Calculated properties

A surface Mo atom (bonded to 10 Mo, and to 2 Cl of the adsorbate; 0.1 Å above the adsorbate-free surface's top heavy atom) beside the adsorbed product of the step SiH2Cl* → SiH2* + Cl* (earlier: SiH2Cl2 dissociates at its bond to Cl) on adsorbate-free Mo (110) facet (surface concentration Γ = 0.89 nm⁻²) was studied in r2SCAN ΔSCF on r2SCAN+rVV10 geometries (remark: its lab check passed, but had no case like this; the product may have lower forms), where its Fermi-referenced Mo 3d5/2 XPS binding energy calibrated to a single measured peak equals 227.84 eV, its molybdenum 3d5/2 core-electron binding energy shift (ΔCEBE) from the same level in the substrate equals -0.06 eV, its initial-state contribution to the Mo 3d5/2 core-level shift relative to the substrate peak equals 0.17 eV and its final-state contribution to the Mo 3d5/2 core-level shift relative to the substrate peak equals -0.23 eV.